zinc-blende magnesium oxide | PBEsol | optical birefringence (extraordinary minus ordinary): 0.000
CaH2O2 (space group P-3m1) | PBE+D3(BJ) (remark: doubtful) | optical birefringence (extraordinary minus ordinary): -0.067 [measured: size of the birefringence 0.029 (portlandite, optically negative)]
strontium hydride bromide (space group P4/nmm, No. 129), on the lattice of SrHI | PBE+D3(BJ) (remark: doubtful) | optical birefringence (extraordinary minus ordinary): -0.051
Th2N2Se (space group I4/mmm, No. 139) | PBEsol (remark: doubtful: two programs disagree under PBEsol) | optical birefringence (extraordinary minus ordinary): -0.228
cadmium chloride (space group R-3m, No. 166), +2% biaxial strain in the (0001) plane | PBE+D3(BJ) (remark: doubtful) | optical birefringence (extraordinary minus ordinary): -0.175
wurtzite ZnS (space group P63mc), +1% uniaxial strain along [0001] | PBE (remark: doubtful) | optical birefringence (extraordinary minus ordinary): 0.035 [measured: unstrained ZnS (wurtzite, P63mc): size of the birefringence 0.004 (single crystal, at 1400 nm)]
indium phosphide | PBEsol | optical birefringence (extraordinary minus ordinary): 0.000
Cd4SeS3 (space group P-43m) | PBEsol+D3(BJ) | optical birefringence (extraordinary minus ordinary): 0.000
alpha-LiAlO2 (space group R-3m), +1.2% biaxial strain in the (0001) plane | PBEsol (remark: doubtful) | optical birefringence (extraordinary minus ordinary): -0.062
α-quartz germanium dioxide (space group P3_121, No. 152) | PBEsol (remark: doubtful) | optical birefringence (extraordinary minus ordinary): 0.031 [measured: size of the birefringence 0.04 (hexagonal)]
YGaAl2N4 (space group P3m1) | PBE (remark: doubtful) | optical birefringence (extraordinary minus ordinary): -0.095
tetragonal PbTiO3 (space group P4mm) | PBEsol (remark: doubtful) | optical birefringence (extraordinary minus ordinary): -0.111
zinc-blende cadmium sulfide, at 1 GPa | PBEsol | optical birefringence (extraordinary minus ordinary): 0.000 [measured: CdS (P63mc) at ambient pressure: size of the birefringence 0.023 (cadmium yellow pigment)]
HfO2 (space group P42/nmc) | PBEsol (remark: doubtful) | optical birefringence (extraordinary minus ordinary): -0.105
Na4BaS2Br2 (space group P4/mmm, No. 123) | PBEsol (remark: doubtful) | optical birefringence (extraordinary minus ordinary): 0.096 | frequency of the lowest Γ-point optical mode (negative values denote imaginary frequencies): 12.33 cm-1
BaSb2O6 (space group P-31m) | PBE (remark: doubtful) | optical birefringence (extraordinary minus ordinary): -0.159